Computed values

PtAu(1 0 1) slab (P4/nmm), 10.6 Å thick / BEEF-vdW / E_vac − E_F: 5.50 eV
Mg₄CdZnS₆ (P2/m), Ag_Cd defect, 1/4 substitution / DFT (PBEsol) (remark: doubtful: the moment doesn't fit the electron count, so bands are partly filled on this k-mesh) / total spin moment m_s of the cell: 0.887 μ_B / largest on-site spin moment: 0.197 μ_B
GdVO₄ (I4₁/amd), Sr_Gd defect, 1/6 substitution / DFT (PBEsol) / total spin moment m_s of the cell: 34 μ_B / largest on-site spin moment: 6.873 μ_B
BaIn (Cmcm) / DFT (PBEsol) / mean atomic volume: 34.3 Å³/atom